With r²SCAN+rVV10, we obtain for Bi$_2$InTe$_3$Cl$_3$ (space group R$\bar{3}$) a density of 5.93 g/cm³, an energy above competing phases of 26 meV/atom and a cohesive energy of 2.90 eV/atom.